{"formula": "trigonal Mo₃N₃H", "sg": "P3̄m1", "case": "pH: 0", "xc": "RPBE", "RPBE hydrogen adsorption potential [V]": 1.48, "RPBE electrosorption valence of hydrogen": 0.70}
{"formula": "tetragonal Pt₂Fe₅", "sg": "I4/mmm", "case": "pH: 0, face: (0 0 1)", "xc": "RPBE", "RPBE hydrogen adsorption potential [V]": 0.10, "RPBE electrosorption valence of hydrogen": 1, "electrode potential for OH adsorption calculated with RPBE [V]": 0.77, "electrosorption valency of OH (RPBE)": -1}